Calculated properties

## PdPtAg10 [C2/m]
HSE06 results
volume per atom: 17 A^3/atom

## HfTi2C3 [P-3m1], pressure: 15 GPa
optB88-vdW results
volume per atom: 12 A^3/atom